Calculated properties

| formula | system | theory | remark | computed mean energy of the lowest minority-spin impurity band in the gap above the valence band edge [eV] | computed bottom of the lowest minority-spin impurity band in the gap, above the valence band edge [eV] | computed lowest spin-minority gap impurity band, upper edge above the VBM [eV] | occupancy of the lowest minority-spin impurity band in the band gap [%] | Cd contribution to the lowest impurity band within the band gap, minority-spin channel [%] | projected weight on the cadmium dopant's neighbours of the lowest minority-spin impurity band in the band gap [%] |
|---|---|---|---|---|---|---|---|---|---|
| Cd-doped 4H-SiC (P6₃mc, 3.0×10²¹ cm⁻³, 6.25% of Si sites substituted) | charge-neutral periodic doping, hexagonal site bonded to 4 carbon atoms, cell fixed to the undoped r2SCAN lattice, dopant site symmetry 3m, no spin-orbit interaction | HSE06 on r²SCAN geometries | not checked against measurements; another form is close in energy, and other methods may prefer it; the valence band edge is ill-defined | 0.43 | 0.01 | 1.51 | 85 | 20 | 44 |